HSE06 ΔSCF on r²SCAN+rVV10 geometries run on bare (010)-oriented β-Ga₂O₃ surface, surface O atom (bonded to 2 Ga, and to C of the adsorbate; 0.9 Å above the adsorbate-free surface's top heavy atom) beside intact adsorbed acetic acid, at a coverage of 0.73/nm² (remark: its lab check passed, but had no case like this; the surface is metastable, as it has a lower form; at best metastable, as a reacted form is lower; a bond of the surface opens) finished: binding energy E_b of the oxygen 1s level with respect to the vacuum level of the surface without adsorbates (calibrated to one measured line) = 537.58 eV, O 1s core-level shift with respect to the substrate line = 1.29 eV
HSE06 ΔSCF on r²SCAN+rVV10 geometries run on bare (0001)-oriented β-Si₃N₄ surface, C atom (in C3H7O; bonded to H, O and 2 C) of reacted iPrOH (split into C3H7O (on Si) and H (on N)), at a coverage of 0.67/nm² (remark: not checked against measurements; the surface is metastable, as it has a lower form; other products may be lower) finished: core-level C 1s binding-energy shift relative to C bonded to H, O and 2 C in gaseous iPrOH = -0.71 eV
DFT-r2SCAN run on an O vacancy holding one H in amorphous In-Hf-Zn oxide (In:Hf:Zn = 3:1:2), mean over sites (remark: a learned potential made the glass; not checked against measurements) finished: reaction energy (eV/H) for vacancy filling from gaseous H₂, empty q = 0, filled q = +1, Fermi level pinned at the CBM, negative = favorable = -0.56 eV, reaction energy (eV/H) for vacancy filling from gaseous H₂, empty q = +2, filled q = +1, Fermi level pinned at the CBM, negative = favorable = -0.27 eV
DD-r²SCAN run on anatase TiO2 (I41/amd), Fe on Ti's site, net spin 4 μB at charge 0 and 5 μB at charge -1 finished: ΔQ in the one-dimensional configuration coordinate diagram (0/-1) = 2.09 amu^½ Å, largest shift in atomic position between the relaxed 0 and -1 charge states = 0.21 Å
r²SCAN+rVV10 run on otherwise H-saturated Ge(001)(2×1), reaction C3H7* → H* + C3H6(g) (β-hydride elimination; the group's β H atom goes to the Ge atom that bore the alkyl) at the two atoms of one dimer (Ge-C3H7 and Ge-H), in-plane supercell area 2.56 nm² finished: interatomic distance of the newly created H-Ge bond in the reaction product = 1.54 Å
PBEsol ΔSCF on r²SCAN+rVV10 geometries run on clean (100) facet of the cubic polymorph of TaN (distorted structure), surface Ta atom (bonded to 5 N, and to C of the adsorbate; 0.6 Å below the adsorbate-free surface's top heavy atom) beside intact adsorbed CF3COOH, at a coverage of 0.65/nm² (remark: its lab check passed, but had no case like this; the thin slab distorts; the surface is metastable, as it has a lower form; the slab is probably too thin, so it may be 0.4 eV off; its calibration, in a metal, may not carry over) finished: Ta 4f7/2 binding energy (referenced to the Fermi level, calibrated to one measured line) = 23.37 eV
r²SCAN on HSE06 geometries run on cubic C (Fd3̄m, #227), Y at a substitutional site, charge 0, spin 1/2, about Cs symmetry, nucleus: C with 3 C at 1.46 to 1.50 Å and 1 Y at 1.94 Å, with the most spin, mean of 2 alike (remark: in a test radical the isotropic part was over 25% off the all-electron value) finished: A_iso(¹³C) = 63.3 MHz, dipolar ¹³C hyperfine coupling constant T (A∥ = a_iso + 2T) = 41.1 MHz
DFT-r2SCAN run on a-In–Ga–Zn–O with cation ratio In:Ga:Zn = 1:2:1, O atom (bonded to 1 In, 1 Ga and 2 Zn; 3.18 Å from the defect) at an O vacancy (charge 0; the missing O was bonded to 2 Ga and 2 Zn; nearest metals Ga at 1.3 Å, Zn at 1.8 Å, Zn at 2.0 Å, Ga at 2.4 Å and Ga at 3.2 Å) (remark: not checked against measurements; a learned potential made the glass; includes a lasting rearrangement of the glass; with the core hole its sign may differ) finished: initial-state O 1s binding energy relative to the average for oxygen in the defect-free film = -0.03 eV, ΔE_B(O 1s, initial state) with respect to the same site in the defect-free cell = -0.06 eV
DFT-r2SCAN run on interstitial Pt in amorphous Ru₅₀Ti₅₀, initially placed in the largest voids and relaxed, averaged over sites (remark: this method missed its lab check; a learned potential made the glass; single hops understate the barrier to diffusion) finished: smallest single-jump activation barrier = 1.09 eV
DFT-r2SCAN run on O diffusion along the Σ17 (410)[001] symmetric tilt grain boundary in fcc Cu (remark: this method missed its lab check) finished: migration activation energy E_m of the O interstitial along [001] = 0.43 eV, migration activation energy E_m of the O interstitial along [14̄0] = 1.33 eV
DFT-r2SCAN run on cubic Ir (Fm3̄m, #225), brittle cleavage on a (100) plane containing an interstitial hydrogen layer, 27.08 H atoms/nm² (2 per primitive in-plane cell), charge-neutral supercell, cleaved between atomic layers 1.92 Å apart (remark: the guests by themselves already part the crystal) finished: segregation energy per H atom from the bulk to the relaxed fracture surface (negative for an embrittler) = -1.45 eV, relative change in relaxed cleavage energy compared with the pristine crystal = -98.2 %
DFT-r2SCAN run on In-Ga-O in the amorphous phase (In:Ga at. ratio 1:2), O atom (bonded to 3 Ga; 2.81 Å from the defect) at an O vacancy with two H 3.5 and 4.1 Å away (charge 0; as two H on metals; the missing O was bonded to 1 In and 2 Ga; the metals nearest to the vacant site are Ga at 2.0 Å, In at 2.0 Å, Ga at 2.3 Å, In at 3.0 Å and In at 3.5 Å) (remark: not checked against measurements; a learned potential made the glass; with the core hole its sign may differ) finished: initial-state O 1s binding energy relative to the average for oxygen in the defect-free film = 0.69 eV, ΔE_B(O 1s, initial state) with respect to the same site in the defect-free cell = 0.68 eV
ωB97M-V on a saddle from the learned potential OrbMol-v2 run on gas-phase ligand exchange Cu(P(CH3)3)(acac) + Si2H6 → CuH(P(CH3)3) + CH3C(O)CHC(CH3)OSiH2SiH3, acac: acetylacetonate (remark: not checked against measurements; DFT didn't confirm this saddle) finished: electronic energy change from the separated reactants to the transition structure on the singlet potential energy surface = 61.7 kJ/mol
HSE06 (relaxed in HSE06) run on O-vacancy defect in a-In-Ga-Zn-O of metal composition In:Ga:Zn = 3:1:2 (atomic) (remark: a learned potential made the glass; not checked against measurements) finished: SD across samples of the long-range migration barrier (from the deepest site), charge +2 = 0.22 eV
LAK on r²SCAN geometries run on In-Zn-O in the amorphous phase (In:Zn at. ratio 5:1), In atom (bonded to 6 O; 2.65 Å from the defect) at interstitial H (charge -1; as a hydroxyl; nearest metals In at 2.6 Å, In at 3.0 Å, In at 3.0 Å, In at 3.3 Å and In at 3.3 Å) (remark: such values missed their lab check, which had only other elements; a learned potential made the glass; the structure isn't a minimum in HSE06; it may ionize in a larger cell; metals trap two of the electrons, and in HSE06 such forms are almost never as stable as charge +1; includes a lasting rearrangement of the glass) finished: ¹¹⁵In quadrupole coupling C_Q (eQV_zz/h) = 82 MHz
r²SCAN+rVV10 run on GaAs(110) surface with each top-layer Ga capped by one OH and each top-layer As by one H, gain peak (mostly the antisymmetric deformation of CH3 bonded to Si) in the infrared difference spectrum (after less before, reacting groups only, field normal to the surface, 20 cm-1 line width) of the step O-H* + SiMe3(NMe2) → O-SiMe3* + HNMe2, 1.4 nm² per periodic cell (remark: not checked against measurements; the product may have lower forms) finished: increase in infrared intensity per cell (equivalent single line of the same height) = 7.2 km/mol
optB88-vdW//rev-vdW-DF2 run on the reaction SiI2N(CH3)2* → N(CH3)2* + SiI2* on Si/Ti-terminated Ti5Si3(0001) (remark: not checked against measurements; the program warned about an electronic state) finished: reaction energy with each species adsorbed separately = -0.17 eV
DFT-r2SCAN run on substitutionally Sn-doped Σ9 (221)[11̄0] symmetric tilt boundary in fcc Au, boundary decorated with one Sn atom per 0.51 nm², elongated along its normal at 0 K with the cross-section held fixed, bicrystal cell of 76 sites, smallest width 5.8 Å, interboundary distance 13 Å, strain computed from the undecorated bicrystal's length (remark: not fully relaxed) finished: largest void radius at 21% strain (measured to the nearest nucleus) = 3.4 Å, max. lateral slip, neighbouring atoms, 21% strain = 4.5 Å
optB88-vdW//rev-vdW-DF2 run on decomposition of CH₃OH* into CH₂OH* and H* over Si/Ti-terminated TiSi₂(131) in the C54 phase (lattice constants ordered a < b < c) (remark: the same calculation in rev-vdW-DF2 missed its lab check; the barrier may be too low, as DFT didn't follow the whole path) finished: forward activation barrier from the adsorbed reactant = 1.12 eV, apparent activation barrier, referenced to the gas-phase reactant = -0.25 eV
DFT-HSE06 run on polar orthorhombic (Pca21) HfO2 with Ca on 3.12% of the cation sites, compensating vacancies on 1.56% of the O sites and uncompensated vacancies on 3.12% of the O sites, stress-free, one quasi-random Hf31CaO61 cell (remark: not checked against measurements) finished: calculated band gap E_g (counting any defect levels) = 2.39 eV
r²SCAN molecular dynamics run on clean Si(100)-p(2×2) asymmetric-dimer surface after addition of 13.5 F/nm², one impact of a neutral 25 eV Xe atom, along the surface normal, aiming point 0.1 Å from the uppermost Si atom, trajectory missing F 0.8 Å above the top by 1.30 Å and F 0.6 Å above the top by 1.50 Å, 0 K slab, depth d > 0 below the host's highest atom, d < 0 above it (remark: one trajectory, not a mean) finished: E_kin,proj(t = 88.8 fs) = 0.43 eV, E_kin,proj(t = 130.3 fs) = 0.23 eV, E_kin,proj(t = 213.8 fs) = 0.09 eV, E_kin,proj(t = 340.7 fs) = 1.02 eV, E_kin,proj(t = 466.7 fs) = 1.34 eV, E_kin,proj(t = 550.7 fs) = 1.33 eV
optB86b-vdW run on parallel bilayer of WS2 on MoS2 sliding from AbA BcB to AbA CaC stacking, sites labeled bottom to top, uppercase for anions and lowercase for cations, strained to the same lattice parameter (remark: not checked against measurements) finished: maximum interlayer shear stress for sliding out of AbA CaC stacking = 490 MPa
r²SCAN+rVV10 run on layered hexagonal (held flat) GaN with Ca on 16.7% of the cation sites and Hf on 16.7% of the cation sites, clamped to the wurtzite phase's (0001) plane at +2% biaxial strain, one quasi-random Ga32Ca8Hf8N48 cell finished: cell volume normalized per cation site = 24.33 Å^3, axial ratio c/a = 1.411, σ_∥ (mean in-plane stress, tensile positive) = -8.2 GPa
TASK on r²SCAN geometries run on 3C-SiC:Se (F-43m, 1.56% of C sites, [Se] = 7.6×10²⁰ cm⁻³), periodically repeated neutral dopants, lattice constants fixed at the undoped r2SCAN values, no SOC (remark: not checked against measurements) finished: Fermi velocity relative to that of the undoped band, corrected for supercell zone folding = 1.01, spectral weight of the unfolded band at the Fermi surface = 76 %, Se-projected weight of the band at E_F = 2.8 %, pre-doping band weight on the replaced atom at E_F = 0.4 %